When RbLiTeCl6(11-20) surface in P312, No. 149 (film 9.9 angstroms in thickness) is calculated with r2SCAN+SOC (remark: doubtful: it includes the strain energy of another functional's geometry), the surface energy is 0.2 J/m2.